| compound | symmetry | method | result | expt. |
|---|---|---|---|---|
| CaCl2-type PtO2 | - | r2SCANh | calculated minimum direct band gap 1.81 eV; mass density 11.88 g/cm3; signed distance to the hull of all other phases (positive above) -173 meV per atom | PtO2 (P-3m1): density 10.2 g/cm³ |
| BiOF | No. 57 | HSE06 | calculated minimum direct band gap 4.41 eV; calculated band gap in the presence of spin-orbit coupling 3.95 eV | BiOF (P4/nmm): band gap 3.6 eV (direct), band gap 3.4 eV |
| InNb3O9 | No. 11 | HSE06 | calculated minimum direct band gap 4.13 eV; calculated band gap in the presence of spin-orbit coupling 4.02 eV | - |
| ordered SnTe0.8S0.2 | No. 160 | r2SCAN+rVV10 | calculated minimum direct band gap 0.12 eV | - |